* Ba$_{2}$Pd$_{4}$AuP$_{3}$ (barium palladium gold phosphide) (space group P$\bar{4}$m2): HSE06 hybrid DFT cell volume per atom 19.8 A^3/atom
* Nb2PdPtGe2 (space group Pmc21): GGA-PBEsol cell volume per atom 15.6 A^3/atom
* ZnAg$_{2}$SiSe$_{2}$Te$_{2}$ (space group C2): GGA-PBEsol (remark: doubtful: the gap is so narrow that the bands may be inverted) directional harmonic mean hole mass ⟨1/m$_{h}$*⟩⁻¹ 0.338 m_0
* CrSO4 (space group C2/c): WC (remark: doubtful: it includes the strain energy of another functional's geometry) E$_{f}$ -1.40 eV atom⁻¹
* LaO$_{2}$ (lanthanum oxide) (space group P4$_{2}$/mnm): MS1 (remark: doubtful: a missing or small moment may come from starting with too little spin, or none) average DOS within approximately ±0.2 eV of the Fermi level 0.298 states/eV per atom, total energy with respect to the C2/m structure 466.9 meV per atom
* IrPt2Al4 (space group C2/m): GGA-PBEsol E$_{f}$ -0.69 eV atom⁻¹
* 1T-vanadium ditelluride (space group P$\bar{3}$m1), spins alternating (10-10) planes: rev-vdW-DF2 magnetization M 0.00 μ_B/atom
* magnesium silicon nitride (MgSiN$_{2}$) (space group Cm), on the lattice of MgGeN2: r2SCAN meta-GGA nearest-neighbor distance averaged over all atoms 1.844 angstrom, mean bond length between the Si site and its 4 nearest neighbours 1.826 angstrom
* TiTaRu$_{3}$Al$_{3}$ intermetallic (space group Pmm2): RPA@r2SCAN E$_{f}$ -0.41 eV atom⁻¹
* Ga3Al2AsNP3 (space group C2221), +1.5% biaxial strain in the (001) plane: r2SCAN meta-GGA d$_{max}$ from As to its first coordination shell 2.474 angstrom, lattice strain Δd/d$_{0}$ of the (001) planes -1.420 %
* ordered BaIn$_{2.5}$Al$_{1.5}$ (space group P$\bar{4}$m2): r2SCAN meta-GGA (remark: doubtful) average DOS within approximately ±0.2 eV of the Fermi level 0.268 states/eV per atom
* TiRhCoGe (titanium rhodium cobalt germanide) (space group R3m), -0.8% biaxial strain in the (0001) plane: r2SCAN meta-GGA largest local spin magnetic moment μ$_{spin}$ 1.551 Bohr magnetons